Calculated properties

Compound  System  Theory  Remark  Result
hydroxylated (001) surface of anatase TiO₂ with 4.7 terminal OH groups per nm²  surface Ti atom (bonded to 5 O, and to O of the adsorbate; 1.6 Å below the adsorbate-free surface's top heavy atom; Ti-O 1.69 to 2.60 Å, Ti-adsorbate O 2.02 Å) beside the adsorbed product of the step OH* + MeSO3H → O3SMe* + H2O, surface concentration Γ = 0.78 nm⁻²  r²SCAN ΔSCF on r²SCAN+rVV10 geometries  its lab check passed, but had no case like this; the real surface's full reconstruction is left out; its calibration, in a metal, may not carry over; the product may have lower forms; less sure for a transition metal in a compound  E_B(Ti 2p3/2) (adsorbate-free surface E_vac = 0, calibrated to one experimental line) 463.18 eV
bare (100) face of TiN  surface Ti atom (bonded to 5 N, and to F of the adsorbate; level with the adsorbate-free surface's top heavy atom; one of 4 alike) beside intact adsorbed TiF4, surface concentration Γ = 0.86 nm⁻²  r²SCAN ΔSCF on r²SCAN+rVV10 geometries  its lab check passed, but had no case like this; its calibration, in a metal, may not carry over  Ti 2p3/2 BE (vs. E_F, one-point calibration to experiment) 454.92 eV
hydroxylated hexagonal La2O3(0001), with 10.0 OH per nm²  Ti atom (in Cl3Ti; bonded to 3 Cl, and to 3 O of the surface) of the adsorbed product of the step O-H* + TiCl4 → O-TiCl3* + HCl, coverage 0.83 per nm²  HSE06 ΔSCF on r²SCAN+rVV10 geometries  its lab check passed, but had no case like this; one of several forms of this termination; the surface is metastable, as it has a lower form; its calibration, in a metal, may not carry over; the product may have lower forms; a little less sure, as it converged slowly; less sure for a transition metal in a compound  E_B(Ti 2p3/2) (adsorbate-free surface E_vac = 0, calibrated to one experimental line) 461.45 eV
bare (0001)-oriented titanium surface  surface Ti atom (bonded to 9 Ti, and to Cl of the adsorbate; level with the adsorbate-free surface's top heavy atom; one of 5 alike) beside the adsorbed product of the step MoCl5 → MoCl4* + Cl*, surface concentration Γ = 0.84 nm⁻²  r²SCAN ΔSCF on r²SCAN+rVV10 geometries  its lab check passed, but had no case like this; the product may have lower forms  Ti 2p3/2 BE (vs. E_F, one-point calibration to experiment) 453.67 eV; titanium 2p3/2 core-electron binding energy shift (ΔCEBE) from the same level in the substrate -0.05 eV; Ti 2p3/2 XPS shift due to initial-state effects, measured from the substrate's own peak 0.10 eV; relaxation contribution to the Ti 2p3/2 chemical shift with respect to the substrate peak -0.15 eV
amorphous InGaZnO₄ surface at a coverage of 6.9 OH per nm²  Ti atom (in Cl2HOTi; bonded to O and 2 Cl, and to 2 O of the surface) of the adsorbed product of the step O-TiCl3* + H2O → O-TiCl2(OH)* + HCl (earlier: TiCl4 binds at O-H and loses Cl as HCl), surface concentration Γ = 0.86 nm⁻²  HSE06 ΔSCF on r²SCAN+rVV10 geometries  its lab check passed, but had no case like this; one small patch, and a learned potential made the glass; the surface is metastable, as it has a lower form; its calibration, in a metal, may not carry over; the product may have lower forms; less sure, as electrons probably drifted into a level that the hole pulls down; less sure for a transition metal in a compound  E_B(Ti 2p3/2) (adsorbate-free surface E_vac = 0, calibrated to one experimental line) 462.95 eV
TiN(111)/o-Hf₀.₅Zr₀.₅O₂/TiN(111) heterostructure with extra O at an areal density of 5.6 nm⁻²  Ti atom (bonded to 3 N at 2.00 to 2.18 Å, 3 O at 2.17 to 2.66 Å and 1 F at 2.41 Å; bonded to the added F; in the electrode's outer plane that the polarization points towards) at interstitial F (1.6 Å into the electrode from the electrode's outer plane that the polarization points towards) in a stack  PBEsol ΔSCF on r²SCAN geometries  atoms' shifts narrowly missed their lab check; one small model of the interface; the oxide has a head-to-head domain wall; includes a wider rearrangement of the stack; atoms move off their sites; the defect has rebonded away from its first site  Fermi-level-referenced Ti 2p3/2 binding energy (calibrated with one measured line) 455.55 eV; Ti 2p BE shift vs. the mean BE inside the defect-free electrode -0.04 eV; Ti 2p binding energy shift due to initial-state effects, relative to the line averaged over the electrode interior before the defect is introduced 0.19 eV; total minus initial-state Ti 2p core-level shift, both measured from the mean line inside the electrode in the defect-free model -0.23 eV
clean C54-TiSi₂(001)  surface Ti atom (bonded to 8 Si, and to S of the adsorbate; level with the adsorbate-free surface's top heavy atom) beside intact adsorbed COS, surface concentration Γ = 0.64 nm⁻²  RPBE ΔSCF on r²SCAN+rVV10 geometries  its lab check passed, but had no case like this; the thin slab distorts; the surface is metastable, as it has a lower form; partly dissociated, with a bond stretched by over 18%; its calibration, in a metal, may not carry over  Ti 2p3/2 BE (vs. E_F, one-point calibration to experiment) 453.85 eV
TiN(001)/m-HfO₂(010)/TiN(001) stack  Ti atom (bonded to 5 N at 2.05 to 2.13 Å and 1 O at 2.14 Å; bonded to the added O; 2.1 Å into the electrode from the electrode's outer plane) at interstitial O (2.3 Å into the electrode from the electrode's outer plane) in a stack  PBEsol ΔSCF on r²SCAN geometries  atoms' shifts narrowly missed their lab check; one small model of the interface; the stack has a lower, rebuilt form; includes a wider rearrangement of the stack; atoms move off their sites  Fermi-level-referenced Ti 2p3/2 binding energy (calibrated with one measured line) 455.43 eV; Ti 2p BE shift vs. the mean BE inside the defect-free electrode -0.09 eV; Ti 2p binding energy shift due to initial-state effects, relative to the line averaged over the electrode interior before the defect is introduced -0.04 eV; total minus initial-state Ti 2p core-level shift, both measured from the mean line inside the electrode in the defect-free model -0.05 eV
TiN(001)/m-ZrO₂(010)/TiN(001) stack with 5.5 extra O atoms per nm²  Ti atom (bonded to 1 H at 1.75 Å and 6 N at 2.12 to 2.27 Å; bonded to the added H; 4.3 Å into the electrode from the electrode's outer plane) at interstitial H (3.3 Å into the electrode from the electrode's outer plane) in a stack  r²SCAN ΔSCF  atoms' shifts narrowly missed their lab check; one small model of the interface; a lower structure may be missing  Fermi-level-referenced Ti 2p3/2 binding energy (calibrated with one measured line) 455.03 eV; Ti 2p BE shift vs. the mean BE inside the defect-free electrode -0.01 eV